C13H13N3O4 (Pc)
functional: r2SCAN+rVV10
stiffness coefficient c11: 41.5 GPa
stiffness coefficient c12: 15.5 GPa
stiffness coefficient c13: 10.0 GPa
stiffness coefficient c22: 16.0 GPa
stiffness coefficient c23: 9.3 GPa
stiffness coefficient c33: 33.1 GPa

CsCl-type YTl (Pm-3m)
functional: DFT-r2SCAN
stiffness coefficient c11: 73.5 GPa
stiffness coefficient c12: 54.2 GPa
stiffness coefficient c44: 34.5 GPa

Ti4V4Mo3 (C2/m)
functional: DFT-r2SCAN
stiffness coefficient c46: -7.9 GPa

Fe2NbV3(PO4)6 (P1, No. 1)
functional: r2SCAN+U
stiffness coefficient c11: 221 GPa
stiffness coefficient c12: 97.2 GPa
stiffness coefficient c13: 103 GPa
stiffness coefficient c22: 209 GPa
stiffness coefficient c23: 105 GPa
stiffness coefficient c33: 216 GPa